DFT results

rVV10 run on WSTe [R3m], +2% biaxial strain in (0001), no Poisson relaxation (remark: without LO-TO splitting) finished: highest-frequency Γ mode without LO–TO splitting = 367 1/cm
PBEsol run on Mg4ZnO5 [R3m] finished: electron band mass = 0.31 m0
PBEsol run on chromium(III) nitride [P6₃mc] finished: electronic DOS in a window of about ±0.4 eV centered on the Fermi energy = 0.629 states/eV per atom
PBEsol run on CdBe₃Te₄ [Pmm2] (remark: without LO-TO splitting) finished: highest-frequency Γ mode without LO–TO splitting = 505 1/cm
PBEsol run on HfZrV2Ge2 [I4mm] finished: ΔEf = -0.70 eV/atom
PBEsol run on Y₂GaAlN₄ [I4̄] finished: softest optical mode frequency at q = 0 (negative if unstable) = 173.7 1/cm
BLYP run on Cu6AsN [Fm-3m] finished: average volume per atom = 19.5 A^3/atom
HSE06 run on SrN₃Cl [P2₁/m] finished: calculated Eg = 5.59 eV